Formula	Symmetry	Method	Remark	Alloy formation enthalpy from the I4/mcm parent compounds RhSn2 and RhPb2 [meV atom⁻¹]
PbRh2Sn3	#42	OFR2	doubtful: it includes the strain energy of another functional's geometry	13.95